DFT results

CuCd2InS4 in I-42m by SevenNet-0 (machine-learned potential) (remark: without LO-TO splitting) => highest-frequency Γ mode without LO–TO splitting 273 cm^-1